DFT results

| Crystal | Method | Smallest cross-interface atomic separation [Å] |
|---|---|---|
| Sr3V2O8 (0001) deposited on SiO2 (101) (I-42d) | r²SCAN+rVV10 | 1.62 |